* Cu$_{2}$MgPd$_{3}$ in P$\bar{3}$m1, No. 164: MS0 (remark: doubtful: it includes the strain energy of another functional's geometry) ΔE$_{f}$ -0.20 eV per atom